formula; space group; method; result
triclinic Bi10Ti12O39; P1; r2SCANh; net spin moment 0.00 μ_B/atom
monoclinic Sc2Ni6Ga; C2/m; DFT (r2SCAN); theoretical energy band gap 0.00 eV